First-principles data

With HSE06, we obtain for CoFeCrScO6 [No. 146] (remark: doubtful: it includes the strain energy of another functional's geometry) an energy of mixing from Cr2FeCoO6 and Sc2FeCoO6 in the R3 structure of -17.13 meV/atom.